Calculated properties

[DFT-LDA] PtAg2 (No. 139): density of states within about 0.2 eV of the Fermi energy = 0.440 states/eV per atom, mean magnitude of the group velocity on the Fermi surface = 7.829 10⁵ m/s
[DFT (PBE)] NbC (No. 194), at the lattice parameters of NbN: density of states within about 0.2 eV of the Fermi energy = 0.716 states/eV per atom, mean magnitude of the group velocity on the Fermi surface = 3.965 10⁵ m/s
[PBE+D3(BJ)] ZrMoS4 (No. 187) (remark: doubtful): density of states within about 0.2 eV of the Fermi energy = 0.178 states/eV per atom
[DFT (PBE)] A15 V3Co (remark: doubtful): density of states within about 0.2 eV of the Fermi energy = 0.765 states/eV per atom
[DFT-LDA] WTeO3Se3 (Cmm2), at 4 GPa: density of states within about 0.2 eV of the Fermi energy = 0.511 states/eV per atom
[DFT (r2SCAN)] L12 PtAu3 (Pm-3m) (remark: doubtful: the k-mesh, or the interpolation on it, may be too coarse): density of states within about 0.2 eV of the Fermi energy = 0.445 states/eV per atom, mean magnitude of the group velocity on the Fermi surface = 7.182 10⁵ m/s
[PBE+D3(BJ)] HgGeO3 (No. 155) (remark: doubtful): density of states within about 0.2 eV of the Fermi energy = 0.035 states/eV per atom
[DFT (PBE)] MnFe3 (No. 123): density of states within about 0.2 eV of the Fermi energy = 0.995 states/eV per atom, mean magnitude of the group velocity on the Fermi surface = 2.439 10⁵ m/s, spin polarization ratio near the Fermi energy = 42.34 %, highest spin moment of any atom = 2.297 μB
[DFT (PBE)] Co2AlSi2 (No. 164), +3.38% shear, axes [11-20] and [0001]: density of states within about 0.2 eV of the Fermi energy = 0.305 states/eV per atom, strain energy = 3.219 meV atom⁻¹, τ = 2.540 GPa
[DFT (PBE)] RuNbO4 (Cmmm), -1% biaxial strain in the (001) plane: density of states within about 0.2 eV of the Fermi energy = 0.630 states/eV per atom, strain energy = 1.642 meV atom⁻¹, ⟨σ_∥⟩ (tension positive) = -3.132 GPa
[optB86b-vdW] Ti3CoPd2Ge3 (No. 38), +2.25% shear, axes [010] and [001]: density of states within about 0.2 eV of the Fermi energy = 0.789 states/eV per atom
[LAK] ThIrAl (No. 189), at the lattice parameters of ThIrGa: density of states within about 0.2 eV of the Fermi energy = 0.571 states/eV per atom
[optB88-vdW] Ba2TiNbO6 (P4/mmm): density of states within about 0.2 eV of the Fermi energy = 0.217 states/eV per atom
[DFT (PBEsol)] CuAl2 (No. 164): density of states within about 0.2 eV of the Fermi energy = 0.271 states/eV per atom, mean magnitude of the group velocity on the Fermi surface = 9.426 10⁵ m/s
[DFT (PBE)] Co2NiSi6 (No. 139), (100) in-plane biaxial strain of +2%, no out-of-plane cell relaxation: density of states within about 0.2 eV of the Fermi energy = 0.281 states/eV per atom, strain energy = 12.08 meV atom⁻¹, ⟨σ_∥⟩ (tension positive) = 7.078 GPa
[DFT (r2SCAN)] WHfO4 (No. 65): density of states within about 0.2 eV of the Fermi energy = 0.757 states/eV per atom